{"compound": "all-amorphous Al2O3-on-InGaZnO4 stack", "system": "O vacancy with added NH (charge +2; 1.4 Å into the amorphous InGaZnO4 from the interface; nearest its centre are N at 1.4 Å, H at 1.4 Å and O at 1.8 Å) in a stack", "method": "PBEsol on HSE06 geometries", "remark": "atoms' shifts narrowly missed their lab check; one small model of the interface; includes a wider rearrangement of the stack; the passivant doesn't stay bonded at the defect", "initial-state O 1s binding-energy shift caused by the defect (one atom 2.9 Å from the defect's centre) [eV]": 3.63, "initial-state Zn 2p binding-energy shift caused by the defect (one atom 3.4 Å from the defect's centre) [eV]": -0.13, "initial-state O 1s binding-energy shift caused by the defect (one atom 3.5 Å from the defect's centre) [eV]": 0.14, "initial-state Zn 2p binding-energy shift caused by the defect (one atom 3.6 Å from the defect's centre) [eV]": 0.22, "initial-state In 3d binding-energy shift caused by the defect (one atom 3.6 Å from the defect's centre) [eV]": 0.20, "initial-state O 1s binding-energy shift caused by the defect (one atom 3.7 Å from the defect's centre, the lower in value of 2 sorts there) [eV]": 0.20}